We ran HSE06 ΔSCF on r2SCAN+rVV10 geometries on an O atom (in C2F3O2; bonded to C, and to Zr of the surface) of reacted CF3COOH (split into C2F3O2 (on Zr) and H (on O)) on hydroxyl-covered monoclinic ZrO2(-111) with a bridging OH density of 4.5 × 10¹⁴ cm⁻² (coverage 0.75 per nm²) (remark: its lab check passed, but had no case like this; other products may be lower) and found that its O 1s core-electron binding energy (CEBE) from the adsorbate-free substrate's vacuum level on a scale anchored to one measured line is 537.05 eV and its O 1s relative binding energy (substrate line set to zero) is 2.42 eV.